First-principles data

[DFT-PBEsol] MgBe5NiO8 in Immm (remark: doubtful: the cell and its end members may not have kept one structure): mixing energy relative to Mg₆NiO₈ and Be₆NiO₈ in the Fm3̄m structure = 50.42 meV atom⁻¹